## zinc dibromide (ZnBr2) (space group I-42d), Hg dopant on a Zn site, 1/10 substitution
r2SCAN results
remark: doubtful
substitution energy E_sub: 1.6 eV

## Au2In3Sb (space group P-4m2), Ga dopant on an Au site, 1/8 substitution
PBEsol results
substitution energy E_sub: 0.8 eV

## InGa6As7 (space group Imm2), Ge dopant on a Ga site (site 2 of 3), 1/12 substitution
r2SCAN results
remark: doubtful
substitution energy E_sub: 1.6 eV

## HfNb2B4 (space group Immm), Ga dopant on a B site (9-fold site), 1/20 substitution
mBEEF results
substitution energy E_sub: 2.3 eV

## NbRu2Cu (space group P4/mmm), Au substituting for Ru, 1 in 16
PET-OMat-S (machine-learned potential) results
substitution energy E_sub: -0.1 eV

## Pb3SnTe4 (space group R-3m), Se dopant on a Te site (next to 3 Pb and 3 Sn), 1/16 substitution
SCAN results
remark: doubtful: it includes the strain energy of another functional's geometry
substitution energy E_sub: -0.3 eV

## Mg3HfIn4 (space group C2/m), Zn substituting for Mg (next to 4 Hf and 8 In), 1 in 12
r2SCAN results
substitution energy E_sub: 0.1 eV

## gamma2-Mn5Al8, Fe dopant on a Mn site (next to 6 Al and 6 Mn), 1/10 substitution
PBEsol results
substitution energy E_sub: -0.1 eV

## In6AlP6As (space group R3m), Ga dopant on an In site (site 1 of 6), 1/18 substitution
PET-MAD-S 1.6+D3(BJ) (machine-learned potential) results
substitution energy E_sub: -0.2 eV

## RbLiCrO4 (space group P63), Zn substituting for Li, 1 in 6
LDA results
remark: doubtful: it includes the strain energy of another functional's geometry
substitution energy E_sub: 2.4 eV

## hexagonal InGaO3 (space group P63/mmc), Re dopant on a Ga site, 1/6 substitution
PET-OMat-S (machine-learned potential) results
substitution energy E_sub: 4.2 eV

## MgH4O2I2 (space group C2/m), S dopant on an I site, 1/6 substitution
HSE06 results
substitution energy E_sub: 2.1 eV

## In3Al2P3Sb2 (space group Cm), Si dopant on a P site (site 3 of 3), 1/9 substitution
LDA results
remark: doubtful: it includes the strain energy of another functional's geometry
substitution energy E_sub: 1.5 eV

## L21 TiCu2Al, Sn dopant on an Al site, 1/8 substitution
r2SCAN+SOC results
substitution energy E_sub: 1.0 eV

## La3NOS2 (space group C2/m), Se dopant on a S site (6-fold site), 1/8 substitution
PBEsol results
substitution energy E_sub: 0.3 eV

## beta-SrGeP2O8, Pb dopant on a Ge site, 1/4 substitution
r2SCAN+rVV10+SOC results
remark: doubtful: it includes the strain energy of another functional's geometry
substitution energy E_sub: 3.4 eV